Simulation summary

Q: What does r²SCAN+rVV10 give for HF precursor or reactant on an unpassivated β-Ga2O3(010) surface (coverage 0.73 per nm², reacted: split into F (on Ga) and H (on O), 1 F-H bond opened) (remark: the surface is metastable, as it has a lower form)?
A: The shortest bond from adsorbate F to surface Ga is 1.89 Å and the shortest bond from adsorbate H to surface O is 0.96 Å.